{"formula": "orthorhombic BaLaGa3O7", "sg": "Cmm2", "xc": "r²SCAN", "formation energy per atom [eV/atom]": -2.7}
{"formula": "cubic Ca3AlN", "sg": "Pm-3m", "xc": "r²SCAN", "formation energy per atom [eV/atom]": -0.6}
{"formula": "ZnIn2SiN4", "sg": "Pc", "xc": "r²SCAN", "formation energy per atom [eV/atom]": -0.5}
{"formula": "Zr8C3O2", "sg": "C2/m", "xc": "r²SCAN", "formation energy per atom [eV/atom]": -1.4}
{"formula": "tetragonal In8Pb2Sn", "sg": "I4/mmm", "xc": "r²SCAN", "formation energy per atom [eV/atom]": 0.0}
{"formula": "MgTaVRhIr2Sb3", "sg": "Cm", "xc": "r²SCAN", "formation energy per atom [eV/atom]": -0.6}
{"formula": "orthorhombic ScSbS3", "sg": "Pnma", "xc": "r²SCAN+rVV10", "formation energy per atom [eV/atom]": -1.2}
{"formula": "RhVO4", "sg": "C2/m", "xc": "r²SCAN+U", "formation energy per atom [eV/atom]": -1.8}